First-principles data

At the rVV10 level, MnMoRuZn (F-43m, cubic) shows a density of states N(E) averaged over approximately E_F ± 0.2 eV of 0.815 states/eV per atom, an average band velocity magnitude at E_F of 2.327 10⁵ m/s, a spin polarization near E_F of -74.88 % and a highest spin magnetic moment among all atomic sites of 0.968 Bohr magnetons.
According to r²SCAN-L, YGe3 (Cmcm) (+2% biaxial strain in the (100) plane) has a density of states N(E) averaged over approximately E_F ± 0.2 eV of 0.320 states/eV per atom.
At the r²SCAN level, Ge2Pt2Y (P4/nmm, tetragonal) shows a density of states N(E) averaged over approximately E_F ± 0.2 eV of 0.521 states/eV per atom.
At the r²SCAN level, Sc2FeGa4Sn2 (I4/mmm) shows a density of states N(E) averaged over approximately E_F ± 0.2 eV of 0.239 states/eV per atom, an isotropic shear modulus μ (Hill approximation) of 35.43 GPa, an aggregate Young's modulus Y (VRH) of 93.52 GPa, a stiffness matrix element C11 of 167.7 GPa, a stiffness matrix element C12 of 29.76 GPa and a stiffness matrix element C13 of 55.16 GPa.
According to HSE, Ba3N (Cmme) has a density of states N(E) averaged over approximately E_F ± 0.2 eV of 0.836 states/eV per atom.
At the DFT-LDA level, As4Ga5Sb (R-3m, rhombohedral) (at the lattice parameters of In5As4Sb) (remark: doubtful) shows a density of states N(E) averaged over approximately E_F ± 0.2 eV of 0.437 states/eV per atom.
According to GGA-PBEsol, AgF6NiRb2 (Fm-3m, cubic) has a density of states N(E) averaged over approximately E_F ± 0.2 eV of 0.169 states/eV per atom, a spin polarization near E_F of 99.93 % and a highest spin magnetic moment among all atomic sites of 0.949 Bohr magnetons.
According to BLYP, AlNi4Ti5 (P4/mmm, tetragonal) has a density of states N(E) averaged over approximately E_F ± 0.2 eV of 1.216 states/eV per atom.
At the AM05 level, Au3InNi (I4mm, tetragonal) (-1% (100) biaxial strain) shows a density of states N(E) averaged over approximately E_F ± 0.2 eV of 0.571 states/eV per atom.
At the GGA-PBEsol level, W2Si (P-31m) shows a density of states N(E) averaged over approximately E_F ± 0.2 eV of 0.408 states/eV per atom.
According to rev-vdW-DF2, PtNb2Se6 (C2/m) (+1.6% biaxial strain in the (010) plane) has a density of states N(E) averaged over approximately E_F ± 0.2 eV of 0.211 states/eV per atom, a ΔE vs. the undeformed cell of 3.163 meV/atom and an average in-plane stress (σ_xx + σ_yy)/2 (tensile > 0) of 1.514 GPa.
At the GGA-PBEsol level, Y2Ni2Ga3 (C2/m) shows a density of states N(E) averaged over approximately E_F ± 0.2 eV of 0.712 states/eV per atom.
At the optPBE-vdW level, Fe2Pd2Pt3 (C2/m, monoclinic) shows a density of states N(E) averaged over approximately E_F ± 0.2 eV of 1.023 states/eV per atom, a spin polarization near E_F of -28.53 % and a highest spin magnetic moment among all atomic sites of 2.950 Bohr magnetons.
According to TM, WTa6 (I4/mmm) has a density of states N(E) averaged over approximately E_F ± 0.2 eV of 1.177 states/eV per atom.
At the OFR2 level, CGe2Si2 (Imm2, orthorhombic) shows a density of states N(E) averaged over approximately E_F ± 0.2 eV of 0.085 states/eV per atom.
According to r²SCAN, Ga4Mo3 (Immm, orthorhombic) has a density of states N(E) averaged over approximately E_F ± 0.2 eV of 0.484 states/eV per atom.
At the r²SCAN level, Al4As3N (Amm2, orthorhombic) shows a density of states N(E) averaged over approximately E_F ± 0.2 eV of 0.078 states/eV per atom.
At the r²SCAN level, AlGa4NAs4 (R3m) shows a density of states N(E) averaged over approximately E_F ± 0.2 eV of 0.025 states/eV per atom.
At the MS0 level, AlMgPt2 (P4/mmm, tetragonal) (uniaxial strain ε = +0.5% along [001]) shows a density of states N(E) averaged over approximately E_F ± 0.2 eV of 0.238 states/eV per atom, an average band velocity magnitude at E_F of 8.697 10⁵ m/s, a ΔE vs. the undeformed cell of 0.211 meV/atom and an applied uniaxial stress (σ > 0 for tension) of 0.762 GPa.
At the r²SCAN+rVV10 level, Ti6IrGa2 (P-62m) shows a density of states N(E) averaged over approximately E_F ± 0.2 eV of 1.035 states/eV per atom.
According to optPBE-vdW, AlMn2 (I4/mmm, tetragonal) (-1% (110) biaxial strain) has a density of states N(E) averaged over approximately E_F ± 0.2 eV of 0.950 states/eV per atom, an average band velocity magnitude at E_F of 2.124 10⁵ m/s, a ΔE vs. the undeformed cell of 3.085 meV/atom and an average in-plane stress (σ_xx + σ_yy)/2 (tensile > 0) of -4.280 GPa.
According to GGA-PBEsol, Co2Ge3Ti3W (Amm2, orthorhombic) has a density of states N(E) averaged over approximately E_F ± 0.2 eV of 0.617 states/eV per atom.
At the WC level, InMo (P4/nmm, tetragonal) shows a density of states N(E) averaged over approximately E_F ± 0.2 eV of 0.501 states/eV per atom.
At the GGA-PBEsol level, Ag2HgSe3SiTe (Cm, monoclinic) shows a density of states N(E) averaged over approximately E_F ± 0.2 eV of 0.065 states/eV per atom.